With DFT-HSE06, we obtain for C on O's site next to Sr on Zr's site in monoclinic ZrO2 (P21/c) (charge +1, spin 1/2, on the O site with 3 Zr at a mean 2.09 Å, about C1 symmetry, nucleus: Zr with 6 O at 2.00 to 2.30 Å and 1 C at 2.43 Å, 2.43 Å from the atom with the most spin) (remark: this charge is never the stable one) a C$_{Q}$(⁹¹Zr) of -51.2 MHz, an electric field gradient asymmetry parameter of 0.77, a spin density integrated over the atom's Voronoi cell of 0.067 electrons, a s-projected spin magnetization within the atom's PAW sphere of 0.009 electrons, a site-projected net spin of p character (PAW sphere) of 0.003 electrons and a N$_{d}$↑ − N$_{d}$↓ in the atom's PAW sphere of 0.041 electrons.